## the gas-phase insertion AlH(CH3)2 + SiHCl → Al(SiH2Cl)(CH3)2
ωB97X-D3(BJ) results
Al-H distance (reacting bond in the first reactant): 1.59 Å
Al-H Mayer bond order (reacting bond in the first reactant): 0.94
Hirshfeld charge on the Al in the first reactant: 0.55 e